AlN(0001), with three F for every four top Al atoms, surface Al atom (bonded to F and 3 N; 1.7 Å below the adsorbate-free surface's top heavy atom; one of 3 alike) beside intact adsorbed SiMe3(NMe2), coverage 1.00 per nm² | r2SCAN ΔSCF on r2SCAN+rVV10 geometries (remark: its lab check passed, but had no case like this; the slab has an unscreened polarization field; a bond of the surface opens) | core-hole screening contribution to the Al 2p3/2 BE shift relative to the substrate signal: 0.38 eV